Simulation summary

Compound; Space group; System; Theory; Work function [eV]; experiment
Bi2La4AsN2; No. 12; (010) slab, 6.2 Å thick film; r2SCAN+SOC; 2.6; -
Nb3WMo8; Immm; (001) surface, 4.7 Å film; HSEsol; 3.8; -
In2RuMg; No. 63; (110) slab, 9.7 Å thick film; DFT (LDA); 3.6; -
Ru2Mo; No. 194; (0001) slab, 6.5 Å thick film; DFT (PBEsol); 4.8; -
GaSb; No. 136; (001) slab, 6.5 Å thick film; vdW-DF2; 5.0; GaSb (cubic, F-43m): work function = 4.76 eV (300 K)
ScAu8Ag2; C2/m; (100) surface, 21.4 Å film; MVS; 4.1; -
DyPtGa; Pnma; (001) surface, 3.8 Å film; DFT (PBEsol); 2.7; -
Al4CoIr5; No. 123; (110) slab, 8.4 Å thick film; DFT (r2SCAN); 5.1; -
GaZn3Ba; No. 107; (100) slab, 6.7 Å thick film; hybrid DFT (HSE06); 3.2; -
NiNbTa; No. 70; (100) slab, 7.5 Å thick film; DFT (r2SCAN); 4.3; -
BaZn2Al; R-3m; (11-20) surface, 4.4 Å film; hybrid DFT (HSE06); 3.3; -
Zn6Ti2Sc; No. 191; (10-10) slab, 6.4 Å thick film; r2SCAN+rVV10; 4.7; -